We ran PBEsol + dilute-defect thermodynamics on nickel monosilicide (#62) (0.2 at.% Ni-rich) (remark: the same calculation in r2SCAN missed its lab check on diffusion in compounds) and found that its effective activation energy at 300 °C of diffusion by the Si vacancy, formation plus migration (along b) is 1.67 eV, its effective activation energy at 300 °C of diffusion by the Ni antisite-vacancy pair, formation plus migration (along b) is 1.49 eV, its effective activation energy at 300 °C of diffusion by the divacancy, formation plus migration (along b) is 3.35 eV, its effective activation energy at 300 °C of diffusion by the Ni interstitial, formation plus migration (along b) is 2.43 eV and its effective activation energy at 300 °C of diffusion by the Si interstitial, formation plus migration (along b) is 4.86 eV. We ran r2SCAN-D4//ωB97X-D3(BJ) on the gas-phase dissociative electron attachment e⁻ + CNMe → CH2NC + H⁻ (parent molecule: methyl isocyanide) (remark: not checked against measurements) and found that its thermochemical threshold energy at 0 K is 3.07 eV. We ran rev-vdW-DF2 on the reaction CH3CH* → CH3* + CH* on N-terminated ε-TaN(10-11) and found that its C-C distance in the transition state (breaking bond) is 2.04 Å, its magnitude of the transition state's imaginary frequency (rigid slab) is 510 cm-1, its net Bader charge on the adsorbate in the transition state is -1.07 e and its zero-point correction to the forward barrier is -0.07 eV. When Se-for-S substitution in a freestanding 1T-phase HfS2 monolayer is calculated with HSE06, the most stable charge with Fermi level in mid gap is 0.00 e and the only stable charge is 0.00 e. When La-doped, O-deficient tetragonal ZrO2 (P42/nmc) with La on 12.5% of cation sites and compensating vacancies on 3.12% of O sites (relaxed lattice parameters and positions (zero stress), one Zr28La4O62 SQS, no configurational averaging) is calculated with GGA-PBEsol (remark: the same calculation in r2SCAN+rVV10 missed its lab check), the mean static permittivity (at fixed strain) is 42.4, the lowest principal static permittivity (at fixed strain) is 27.3, the middle principal static permittivity (at fixed strain) is 39.1 and the highest principal static permittivity (at fixed strain) is 60.7. When the band of the O-H stretch of OH bonded to Si (2 modes per cell) at the reacting site before the step O-H* + HfCl4 → O-HfCl3* + HCl on a-SiO2 terminated by OH at an areal density of 4.1 nm⁻² (lateral cell size 1.5 nm²) is calculated with GGA-PBEsol (remark: such values missed their lab check in r2SCAN+rVV10; one small patch, and a learned potential made the glass), the harmonic wavenumber (intensity-weighted mean) is 3741 cm-1. When nitrogen-doped HfO2, monoclinic P21/c polymorph, 3.12% anion-site substitution, 1.56% of O sites vacant as compensation (epitaxially constrained to the polar phase's -2% biaxially strained (111) plane, in its own most stable orientation, Hf32O61N2 cell) is calculated with r2SCAN+rVV10 (remark: the monoclinic phase is strongly distorted), the density is 10.207 g/cm³ and the effective polar phonon frequency is 317 cm-1. We ran r2SCAN on r2SCAN+rVV10 geometries on a Co atom (in C3H2CoNO4; bonded to H, 3 C and N, and to Ru of the surface) of reacted Co(CO)3(NO) (turned into C3HCoNO4 (with H from the slab, on H and Ru)) on Ru(0001), with a full layer of H in fcc hollows (coverage 0.99 per nm²) (remark: other products may be lower) and found that its Bader charge of Co (ground state) is 0.66 e, its Bader charge of Co (with the core hole, counting its charge) is 0.50 e and its adsorbate's gain of Bader electrons with the core hole (which overstates the charge transfer) is 0.89. We ran PW6B95-D3(BJ)//ωB97X-D3(BJ) on the reactant complex of the gas-phase protolysis Rh(acac)(cod) + N2H4 → Rh(NH2NH)(cod) + Hacac (singlet; Hacac: acetylacetone (enol), acac: acetylacetonate, cod: 1,5-cyclooctadiene) (remark: not checked against measurements) and found that its enthalpy at 298 K relative to the separated reactants is -26.0 kJ/mol. We ran r²SCAN on Ti replacing Si at the (131) twin boundary in C54-phase TiSi2 (one antisite atom per 0.73 nm², with a the shortest axis and c the longest) (remark: not checked against measurements) and found that its segregation energy from a substitutional site in bulk TiSi2 (negative if bound) (most stable site) is -0.99 eV. We ran LAK on r2SCAN geometries on a Zn atom (bonded to 4 O; to 5 O without the defect; 2.63 Å from the defect) at an O vacancy (charge 0; the missing O was bonded to 2 Ga and 2 Zn; nearest metals Ga at 1.5 Å, Ga at 1.7 Å, Zn at 2.5 Å, Zn at 2.6 Å and Ga at 3.3 Å) in a-Ga-Zn-O (cation ratio Ga:Zn = 5:1) (remark: such values missed their lab check; a learned potential made the glass) and found that its quadrupole coupling C_Q of ⁶⁷Zn is 19.6 MHz. When the reaction RuO4 → RuO4* (between the inhibitors) at a full inhibitor layer of benzotriazole (bound by benzotriazole → C6H4N3* + ½ H2; 4.7 per nm²), less one molecule per cell, on clean Cu(111) surface (lateral cell area: 1.48 nm²) is calculated with rev-vdW-DF2//r2SCAN+rVV10 (remark: not checked against measurements; the inhibitors move aside, over an unknown barrier), the reaction energy (from the separated reactants to the adsorbed products) is -1.95 eV.